At the r²SCAN level, Sc4Ti2C3S3 (space group C2/c) shows a mean Bader charge (Sc) of 1.73 e, a mean Bader charge (Ti) of 1.72 e, a mean Bader charge (C) of -2.09 e and a mean Bader charge (S) of -1.36 e.